Task: estimate the r2SCAN result for Ni7PtSi8 in P-1.
Answer: net magnetization 0.00 Bohr magnetons per atom

Task: estimate the r2SCAN result for NbMnGe in P-62m.
Answer: net magnetization 0.00 Bohr magnetons per atom